First-principles data

According to VASP (PBEsol with hybrid band edges), (Li, Ag)-codoped CuI (10^20.7 and 10^19.5 cm⁻³, respectively) grown at 150 °C and an anion share of 1 has a common logarithm of the number of holes per cubic centimeter of 18.87, an acceptor level measured from the valence-band edge of 0.150 eV, a log10 of the compensating charge concentration in cm⁻³ of 15.34, a base-10 logarithm of the equilibrium solubility in cm⁻³ of 21.03 and a dopant chemical potential relative to saturation of -0.0281 eV.
According to VASP (PBEsol with hybrid band edges), CuGaSe2, doped with 10^18.5 cm⁻³ Li, grown at 650 °C with anion share 1 and copper share 1 has a common logarithm of the number of holes per cubic centimeter of 17.86, an acceptor level measured from the valence-band edge of 0.0408 eV, a log10 of the compensating charge concentration in cm⁻³ of 19.93 and a dopant chemical potential relative to saturation of -0.605 eV.
According to HSE06 defect energies with mass action, MoSe2:Nb ([Nb] = 10^20.6 cm⁻³, growth temperature 1100 °C, anion share 0.8) has a common logarithm of the number of holes per cubic centimeter of 20.60, a base-10 logarithm of the equilibrium solubility in cm⁻³ of 20.92 and a dopant chemical potential relative to saturation of -0.211 eV.
According to VASP (PBEsol), SnO:Li ([Li] = 10^17.5 cm⁻³, growth temperature 400 °C, anion share 1) has a common logarithm of the number of holes per cubic centimeter of 19.35, an acceptor level measured from the valence-band edge of 0.0606 eV, a base-10 logarithm of the equilibrium solubility in cm⁻³ of 18.94 and a dopant chemical potential relative to saturation of -0.209 eV.
According to HSE (33% exact exchange) defect energies in mass action, SnSe:Na ([Na] = 10^18.68 cm⁻³, growth temperature 340 °C, anion share 1) has a common logarithm of the number of holes per cubic centimeter of 18.70, a log10 of the compensating charge concentration in cm⁻³ of 13.03 and a dopant chemical potential relative to saturation of -0.0705 eV.
According to VASP (PBEsol with hybrid band edges), Li-doped CuInSe2 (10^15.7 cm⁻³) grown at 640 °C with an anion share of 1 and a Cu share of 0.8 has a common logarithm of the number of holes per cubic centimeter of 17.18, an acceptor level measured from the valence-band edge of 0.0386 eV, a log10 of the compensating charge concentration in cm⁻³ of 20.49 and a dopant chemical potential relative to saturation of -1.11 eV.
At the VASP (PBEsol with hybrid band edges) level, GaSb:Cd ([Cd] = 10^20.01 cm⁻³, growth temperature 700 °C, anion share 0.9) shows a common logarithm of the number of holes per cubic centimeter of 20.01, an acceptor level measured from the valence-band edge of 0.0118 eV, a base-10 logarithm of the equilibrium solubility in cm⁻³ of 20.02 and a dopant chemical potential relative to saturation of -0.00426 eV.
At the DFT code (r2SCAN) level, WS2 with 25% MoS2, doped with 10^20.62 cm⁻³ Ta, grown at 800 °C with anion share 1 and 10^−4 bar of hydrogen, annealed at 675 °C (remark: hydrogen from H2 or its compound with the anion, whichever gives it the lower chemical potential) shows a common logarithm of the number of holes per cubic centimeter of 20.62 and a dopant chemical potential relative to saturation of 0.164 eV.
According to VASP (PBEsol), BP:Be ([Be] = 10^20.37 cm⁻³, growth temperature 1100 °C, anion share 0.6) has a common logarithm of the number of holes per cubic centimeter of 20.37, an acceptor level measured from the valence-band edge of 0.0710 eV, a base-10 logarithm of the equilibrium solubility in cm⁻³ of 19.40 and a dopant chemical potential relative to saturation of 0.518 eV.
At the VASP (PBEsol) level, SnS:Na ([Na] = 10^20 cm⁻³, growth temperature 400 °C, anion share 1) shows a common logarithm of the number of holes per cubic centimeter of 20.00, a base-10 logarithm of the equilibrium solubility in cm⁻³ of 20.31 and a dopant chemical potential relative to saturation of -0.117 eV.
According to HSE (25% exact exchange in Si, 33% in Ge) defect energies with mass action, Ge, doped with 10^20.63 cm⁻³ Ga, grown at 900 °C has a common logarithm of the number of holes per cubic centimeter of 20.63 and a base-10 logarithm of the equilibrium solubility in cm⁻³ of 20.72.
At the DFT code (r2SCAN) level, GaSb:Be ([Be] = 10^19.33 cm⁻³, growth temperature 700 °C, anion share 1) shows a common logarithm of the number of holes per cubic centimeter of 19.33, a log10 of the compensating charge concentration in cm⁻³ of 15.19 and a dopant chemical potential relative to saturation of -0.696 eV.
At the VASP (PBEsol with hybrid band edges) level, GaAs:Zn ([Zn] = 10^18.05 cm⁻³, growth temperature 800 °C, anion share 0.7) shows a common logarithm of the number of holes per cubic centimeter of 17.99, a base-10 logarithm of the equilibrium solubility in cm⁻³ of 20.16 and a dopant chemical potential relative to saturation of -0.907 eV.
According to VASP (PBEsol), ZnTe:As ([As] = 10^17.5 cm⁻³, growth temperature 700 °C, anion share 0) has a common logarithm of the number of holes per cubic centimeter of 17.49, a log10 of the compensating charge concentration in cm⁻³ of 12.55 and a dopant chemical potential relative to saturation of -1.03 eV.
At the DFT code (r2SCAN) level, GaSb:Zn ([Zn] = 10^19.3 cm⁻³, growth temperature 500 °C, anion share 0.55) shows a common logarithm of the number of holes per cubic centimeter of 19.30 and a dopant chemical potential relative to saturation of -0.643 eV.
According to our DFT code (r2SCAN), InSe:Cd ([Cd] = 10^17.45 cm⁻³, growth temperature 650 °C, anion share 1) has a common logarithm of the number of holes per cubic centimeter of 17.33, an acceptor level measured from the valence-band edge of 0.0587 eV, a base-10 logarithm of the equilibrium solubility in cm⁻³ of 17.59 and a dopant chemical potential relative to saturation of -0.0287 eV.
At the VASP (PBEsol with hybrid band edges) level, 4H-SiC, doped with 10^18.3 cm⁻³ Al, grown at 1400 °C with anion share 0.5 and 10^−1 bar of hydrogen, annealed at 1200 °C (remark: hydrogen from H2 or its compound with the anion, whichever gives it the lower chemical potential) shows a common logarithm of the number of holes per cubic centimeter of 16.09, a log10 of the compensating charge concentration in cm⁻³ of 14.65 and a dopant chemical potential relative to saturation of -0.365 eV.
According to VASP (PBEsol with hybrid band edges), GaP:Zn ([Zn] = 10^16.9 cm⁻³, growth temperature 1000 °C, anion share 0.6) has a common logarithm of the number of holes per cubic centimeter of 16.88, a log10 of the compensating charge concentration in cm⁻³ of 14.39, a base-10 logarithm of the equilibrium solubility in cm⁻³ of 19.86 and a dopant chemical potential relative to saturation of -1.34 eV.
According to VASP (PBEsol), a crystal of WSe2 with niobium doping of 10^20.7 per cm³, thermally annealed at 675 °C following 1100 °C growth at anion share 0.65 under hydrogen at 10^−4 bar has a common logarithm of the number of holes per cubic centimeter of 20.70, an acceptor level measured from the valence-band edge of 0.0789 eV, a base-10 logarithm of the equilibrium solubility in cm⁻³ of 21.23 and a dopant chemical potential relative to saturation of -0.383 eV.
At the DFT code (r2SCAN) level, a crystal of BAs with beryllium doping of 10^18.8 per cm³, thermally annealed at 575 °C following 900 °C growth at anion share 0.5 under hydrogen at 10^−3 bar shows a common logarithm of the number of holes per cubic centimeter of 18.80 and a dopant chemical potential relative to saturation of -0.336 eV.
At the HSE (33% exact exchange) defect energies in mass action level, GaP, doped with 10^17.05 cm⁻³ Mg, grown at 850 °C with anion share 0.55 shows a common logarithm of the number of holes per cubic centimeter of 17.03 and a log10 of the compensating charge concentration in cm⁻³ of 12.04.
At the HSE06 defect energies with mass action level, WS2, doped with 10^20.61 cm⁻³ Nb, grown at 1100 °C with anion share 0.85 shows a common logarithm of the number of holes per cubic centimeter of 20.61 and a dopant chemical potential relative to saturation of -0.0561 eV.
According to our DFT code (r2SCAN), MoS2:Nb ([Nb] = 10^18.7 cm⁻³, growth temperature 650 °C, anion share 0.75) has a common logarithm of the number of holes per cubic centimeter of 18.19, a base-10 logarithm of the equilibrium solubility in cm⁻³ of 20.52 and a dopant chemical potential relative to saturation of -0.778 eV.
At the VASP (PBEsol with hybrid band edges) level, GaAs:Be ([Be] = 10^19.15 cm⁻³, growth temperature 1000 °C, anion share 0.3) shows a common logarithm of the number of holes per cubic centimeter of 19.15, a log10 of the compensating charge concentration in cm⁻³ of 15.42, a base-10 logarithm of the equilibrium solubility in cm⁻³ of 20.08 and a dopant chemical potential relative to saturation of -0.471 eV.
According to VASP (PBEsol with hybrid band edges), CdTe-based alloy (CdSe fraction: 35%, dopant: P, doping level: 10^18.8/cm³, growth temp.: 1000 °C, anion share: 0.5) has a common logarithm of the number of holes per cubic centimeter of 16.34, a log10 of the compensating charge concentration in cm⁻³ of 18.68, a base-10 logarithm of the equilibrium solubility in cm⁻³ of 18.16 and a dopant chemical potential relative to saturation of 0.258 eV.
At the DFT code (r2SCAN) level, GaSe:Be ([Be] = 10^17.5 cm⁻³, growth temperature 600 °C, anion share 0) shows a common logarithm of the number of holes per cubic centimeter of 16.72, an acceptor level measured from the valence-band edge of 0.178 eV, a log10 of the compensating charge concentration in cm⁻³ of 15.47 and a dopant chemical potential relative to saturation of 0.137 eV.
According to our DFT code (r2SCAN), GaP, doped with 10^18.75 cm⁻³ Be, grown at 850 °C with anion share 0.7 has a common logarithm of the number of holes per cubic centimeter of 18.75, a log10 of the compensating charge concentration in cm⁻³ of 13.74 and a dopant chemical potential relative to saturation of -0.377 eV.
At the DFT code (r2SCAN) level, Al-doped 4H-SiC (10^18.3 cm⁻³) grown at 2200 °C with an anion share of 1 shows a common logarithm of the number of holes per cubic centimeter of 17.67, a log10 of the compensating charge concentration in cm⁻³ of 13.76 and a dopant chemical potential relative to saturation of -1.84 eV.
According to VASP (PBEsol with hybrid band edges), AlAs with 42% GaAs, doped with 10^17.7 cm⁻³ Be, grown at 590 °C with anion share 0.7 has a common logarithm of the number of holes per cubic centimeter of 17.59, an acceptor level measured from the valence-band edge of 0.0485 eV and a dopant chemical potential relative to saturation of -0.396 eV.
At the HSE (25% exact exchange in Si, 33% in Ge) defect energies with mass action level, boron-doped silicon with a dopant concentration of 10^19.8 cm⁻³, grown at 1000 °C under a hydrogen partial pressure of 10^−2 bar and subsequently annealed at 375 °C shows a common logarithm of the number of holes per cubic centimeter of 19.80 and a dopant chemical potential relative to saturation of 0.255 eV.
According to VASP (PBEsol with hybrid band edges), GaAs, doped with 10^18.82 cm⁻³ Zn, grown at 800 °C with anion share 0.05 has a common logarithm of the number of holes per cubic centimeter of 18.82, a log10 of the compensating charge concentration in cm⁻³ of 15.12, a base-10 logarithm of the equilibrium solubility in cm⁻³ of 19.26 and a dopant chemical potential relative to saturation of -0.188 eV.
According to HSE (33% exact exchange) defect energies in mass action, SnSe:Ag ([Ag] = 10^19.1 cm⁻³, growth temperature 700 °C, anion share 1) has a common logarithm of the number of holes per cubic centimeter of 19.85, a log10 of the compensating charge concentration in cm⁻³ of 16.33 and a dopant chemical potential relative to saturation of -0.196 eV.